First-principles data

ordered HgSe₀.₅S₀.₅(112̄0) slab (P3m1) / r²SCAN+rVV10 / ionisation energy 5.32 eV
Au₃Pb₂(010) slab (Fdd2) / r²SCAN+rVV10 / surface energy γ 0.77 J/m2
Ti₇V(CO₃)₁₆ (P1̄) / hybrid DFT (HSE06) / computed energy band gap 3.07 eV
Sc₂S₃ (Fddd), phosphorus incorporated on the sulfur sublattice / the study of a defect (r²SCAN, along one configuration coordinate) / HR factor of the defect 13.6 / width of the acceptor-related luminescence band at room temperature 0.39 eV
ordered Mg₀.₂₅Cd₀.₇₅Se (Pmn2₁), neutral selenium monovacancy / r²SCAN+rVV10 / change in net magnetic moment per vacancy 0.00 μ_B
OsAsSe (P2₁/c) / DFT (r2SCAN) / density 10.68 g/cm^3 / decomposition energy (negative if stable) 23 meV per atom / cohesive energy (E_coh) 4.80 eV per atom [measured: density 10.77 g/cm³ (arsenopyrite type, 298 K, X-ray density)]
IrGe₃₂Si₃₁(110) slab (P4̄3m) / DFT (r2SCAN) / surface energy γ 1.34 J/m2
LaPd₂In₂(111) slab (P2₁/m) / DFT (r2SCAN) / surface energy γ 0.98 J/m2
Co₃Al₂B₂(061) slab (Cmmm) / RPBE / RPBE-calculated oxygen adsorption energy ΔE_O* -0.771 eV
ZnGaAsS (Pca2₁) / HSE06+D3 / computed smallest direct band-gap energy Eg,dir 2.49 eV / computed band gap with SOC 2.42 eV / density 4.87 g/cm^3 / decomposition energy (negative if stable) 48 meV per atom
Ca₂Nb₂O₇ (Fd3̄m) / hybrid DFT (HSE06) / computed energy band gap 2.93 eV [measured: Ca2Nb2O7 (phase not stated): band gap 4.3 eV (powder)]
Zr3V(P2O7)4 (P1) / DFT (r2SCAN) (remark: the magnetic order is undecided) / magnetization M 0.03 μB/atom